Computed values

At the PBEsol level, Bi_Sb in Zr₆PtSb₂ (space group P31m, no. 157) (1 out of 12) shows a density of states within about 0.4 eV of the Fermi level of 0.728 states/eV per atom.
At the rVV10 level, Sn_Ti in Ti₂Cl₃I₃ (space group Amm2, no. 38) (1 out of 8) shows a density of states within about 0.4 eV of the Fermi level of 0.693 states/eV per atom, a spin polarisation near the Fermi level of 26.69 %, a net spin moment of the cell of 1.994 μB and a largest spin moment on one atom of 0.809 μB.
According to HSE06, In_Si in LaAu₆Si₂ (space group P4/mmm, no. 123) (1 out of 8) has a density of states within about 0.4 eV of the Fermi level of 0.293 states/eV per atom.
At the HSE06 level, V_N[0] (site 1 of 3) in SrCa₂WN₄ (space group Pmn2₁, no. 31) (supercell size: 32 atoms) shows a computed widest gap near the Fermi level of 1.736 eV, a computed gap between filled and empty levels of 1.039 eV, a net spin moment of the cell of 1 μB and a largest spin moment on one atom of 0.039 μB.
At the HSEsol level, V_Ti[0] (8-fold site) in Ti₂Ni₂Cu₂InAl (space group P4̄m2, no. 115) (supercell size: 32 atoms) shows a density of states within about 0.4 eV of the Fermi level of 0.406 states/eV per atom.
According to HISS, the (100) surface of BaAgCuSb2 (space group P4/nmm) (7.1 Å film) has a computed band gap of 0.00 eV.
According to PBEsol, V_Sb[0] in CaScSb (space group P4/nmm, no. 129) (supercell size: 24 atoms) has a density of states within about 0.4 eV of the Fermi level of 1.014 states/eV per atom.
According to r²SCAN, Sc₃RuCo₂Sn₃ (101̄0) (space group P6̄2m, no. 189) (12.8 Å thick film) has a work function of 4.05 eV.
According to r²SCAN, half-Heusler HfRhAs (space group F-43m) has a volume of 18.3 Å³/atom.
According to TM, Nᵢ[0] in Mg₉In₂Al (space group P4/mmm, no. 123) (supercell size: 48 atoms) has a density of states within about 0.4 eV of the Fermi level of 0.413 states/eV per atom.
According to PBEsol+DMFT, As_Ge (site 1 of 2) in Fe₂AlGe (space group Pm3̄m, no. 221) (1 out of 8) has a largest lasting moment of a d shell in the paramagnet of 0.248 μB and a largest instantaneous moment of a d shell of 1.650 μB.
According to optB86b-vdW, V_Si[0] (next to 4 Si) in Si₄Ge₃Sn (space group Amm2, no. 38) (relative to the pure elements, supercell of 32 atoms) (remark: doubtful: it includes the strain energy of another functional's geometry) has a formation energy of 0.63 eV.